| formula | case | method | remark | result |
|---|---|---|---|---|
| Al(C2H5)3* fragmentation step giving Al(C2H5)2* + C2H5* on an IrAl(110) slab with an Al/Ir mixed termination | - | harmonic transition-state theory on RPBE//rev-vdW-DF2 | a bond is so stretched that an adsorbate may be little more than its pieces; it probably has a faster way to split; no saddle, as the path falls straight to the products | log₁₀ of the forward rate constant k_f (s⁻¹) at 200 °C 12.8; log₁₀ of the forward rate constant k_f (s⁻¹) at 300 °C 12.7; log₁₀ of the forward rate constant k_f (s⁻¹) at 400 °C 12.6 |
| additional Mg atom in organosilicate glass (SiCOH) containing one CH3 group for every three Si | q = +2, average of the lowest-energy sites of the cells | r²SCAN | the glass is a bond-switching model | atoms-in-molecules (AIM) charge on Mg 1.79 e; net spin magnetization 0 Bohr magnetons |